1. CdK₄Sb₂ (space group R-3m), fixed K₄CdAs₂ cell: LDA computed E_gap 0.95 eV
2. Mg₂BaSb₂ (space group P-3m1), biaxial ε_∥ = +0.8%, (0001) plane: PBE+D3 computed smallest valence-to-conduction band gap at the same k-point 1.442 eV